{"formula": "O2 molecule at an interstitial site in amorphous InGaZnO with an In:Ga:Zn ratio of 1:2:1", "case": "at a site beside a void where it rests at charge 0 as a triplet O2 molecule, with O bonded to no metal, and O bonded to no metal, Fermi level at the conduction band minimum, against O2 gas", "xc": "HISS", "remark": "a learned potential made the glass; not checked against measurements, and a related check on crystals missed; without dispersion; one site in one model", "formation energy of the defect in the 0 charge state [eV]": 0.49, "formation energy of the defect in the -1 charge state [eV]": -0.48, "formation energy of the defect in the -2 charge state [eV]": -1.24}
{"formula": "Al(CH3)3F on Mo(321)", "xc": "RPBE//rev-vdW-DF2", "remark": "the same calculation in rev-vdW-DF2 missed its lab check; a bond is so stretched that an adsorbate may be little more than its pieces", "E_f (vs. Al(s), CH4(g), HF(g), H2(g)) [eV]": 0.02}
{"formula": "H2O impurity (one molecule, intact or as two OH) in amorphous InGaZnO4 from a 3 K/ps quench", "case": "at a site beside a void where it rests at charge 0 as two hydroxyls, with O bonded to In at 2.20 Å, In at 2.29 Å, In at 2.44 Å, and O bonded to Ga at 1.91 Å, Zn at 1.98 Å, Fermi level at the conduction band minimum, against water vapour", "xc": "DFT (r2SCAN)", "remark": "a learned potential made the glass; not checked against measurements, and a related check on crystals missed; without dispersion; one site in one model", "formation energy of the defect in the 0 charge state [eV]": -1.25}
{"formula": "SiCl2SiCl3 adsorbed on Si-terminated TaSi2(10-12)", "xc": "optB88-vdW//rev-vdW-DF2", "remark": "the same calculation in rev-vdW-DF2 missed its lab check", "formation energy w.r.t. HCl(g) + SiH4(g) + H2(g) [eV]": -5.35}
{"formula": "SiCl on Ru(0001) with 15.7 preadsorbed Si atoms per nm²", "case": "1.02 nm² cell", "xc": "RPBE//rev-vdW-DF2", "remark": "the same calculation in rev-vdW-DF2 missed its lab check on clean surfaces; the layer is metastable", "formation energy w.r.t. SiH4(g) + HCl(g) + H2(g) [eV]": -1.25, "ΔE_ads relative to the clean surface (positive = weaker adsorption) [eV]": 0.85}
{"formula": "Ni(CH3C(O)CC(CH3)O)(acac) adsorbed on Al/Ni-terminated NiAl(110)", "case": "acac: acetylacetonate", "xc": "RPBE//rev-vdW-DF2", "remark": "the same calculation in rev-vdW-DF2 missed its lab check", "E_f (vs. Ni(s), CH4(g), H2O(g), H2(g)) [eV]": 12.85}
{"formula": "peroxide-type STH defect (q = +2) in a-InGaZnO (In/Ga/Zn = 1/1/2)", "case": "on atoms within a few Å of an O site at the top of the valence band, originally bonded to Zn at 1.95 Å, Zn at 2.02 Å, In at 2.12 Å, In at 2.35 Å, Fermi level at the conduction band minimum, against the perfect film", "xc": "DFT (r2SCAN)", "remark": "a learned potential made the glass; not checked against measurements, and a related check on crystals missed; one site in one model; the holes would rather be in the valence band", "formation energy of the defect in the +2 charge state [eV]": 3.43}
{"formula": "atomic C adsorbed on Al-terminated Al3Ta(110)", "xc": "RPBE//rev-vdW-DF2", "remark": "the same calculation in rev-vdW-DF2 missed its lab check", "formation energy w.r.t. CH4(g) + H2(g) [eV]": 2.94}
{"formula": "SiBrCH3 on W(110)", "xc": "r2SCAN+rVV10//rev-vdW-DF2", "remark": "the same calculation in rev-vdW-DF2 missed its lab check; some starts fell apart, so it may be short-lived", "ΔE_form (ref. CH4(g), SiH4(g), HBr(g), H2(g)) [eV]": 0.57}
{"formula": "CH2CNCH(ads) on RuAl(100) with Al termination", "xc": "rev-vdW-DF2", "remark": "this method missed its lab check", "formation energy w.r.t. CH4(g) + NH3(g) + H2(g) [eV]": 4.22}
{"formula": "an O vacancy near the interface of amorphous ZrO2 on amorphous Al2O3", "case": "2.0 Å into the amorphous Al2O3 from interface 2, at a site bonded to 3 Al + 1 Zr, Fermi level at the VBM of amorphous ZrO2, against O2 molecules", "xc": "DFT (r2SCAN)", "remark": "one site in one model; not checked against measurements", "formation energy, charge state 0 [eV]": 6.42}
{"formula": "O_i defect in amorphous In-Ga oxide, cation ratio In:Ga = 3:1", "case": "at a site where it rests at charge 0 as a peroxide ion, with O bonded to Ga at 1.90 Å, In at 2.24 Å, In at 2.45 Å, and O bonded to In at 2.18 Å, In at 2.28 Å, Fermi level at the conduction band minimum, against ½O2", "xc": "hybrid DFT (HSE06)", "remark": "a learned potential made the glass; not checked against measurements, and a related check on crystals missed; one site in one model", "formation energy of the defect in the 0 charge state [eV]": 0.89, "formation energy of the defect in the -2 charge state [eV]": -0.20}
{"formula": "CH3CCH3 adsorbed on Si-terminated tetragonal WSi2(112)", "xc": "rev-vdW-DF2", "remark": "this method missed its lab check", "formation energy w.r.t. CH4(g) + H2(g) [eV]": 1.83}
{"formula": "copper", "sg": "Fm-3m", "case": "neutral v_{Cu} center", "xc": "RPBE on r2SCAN geometries", "remark": "not checked against measurements", "formation energy [eV]": 0.96}
{"formula": "hydrogen interstitial close to the amorphous HfO2/amorphous In2O3 interface", "case": "0.9 Å into the amorphous HfO2 from interface 2, bonded to 1 O at charge +1, bonded to 2 In at charge -1, Fermi level at the VBM of amorphous In2O3, against H2 molecules", "xc": "hybrid DFT (HSE06)", "remark": "one site in one model; not checked against measurements", "formation energy, charge state -1 [eV]": 4.27}
{"formula": "an O vacancy near the interface of SiO2 on the polar faces of 4H-SiC", "case": "2.6 Å into the amorphous SiO2 from interface 1, the Si face, (0001), of 4H-SiC against SiO2, at a site bonded to 2 Si, Fermi level at the VBM of 4H-SiC, against O2 molecules", "xc": "DFT (r2SCAN)", "remark": "one site in one model; the carrier is trapped on other atoms nearby; not checked against measurements", "formation energy, charge state +1 [eV]": 5.68}